Computed values

[PBE] Ti2Sn3O10 (Cmmm), +4.5% shear strain between [001] and [010]: CBM effective mass = 0.76 m0